Simulation summary

Crystal & System & Theory & Remark & μ$_{cell}$(after adsorption) − μ$_{cell}$(before adsorption), positive for the positive end outward [e Å] & Zero-point energy correction to the adsorption energy [eV] & Adsorption entropy from harmonic vibrational frequencies at 250 °C and 1 bar [J/(mol K)] \\
\hline
amorphous HfO$_{2}$ with 6.7 OH/nm² & bis(cyclopentadienyl)dihydridomolybdenum adsorbed, 1.19 nm² cell & r2SCAN+rVV10 & one patch of a glass that a learned potential made & 0.38 & 0.02 & -182 \\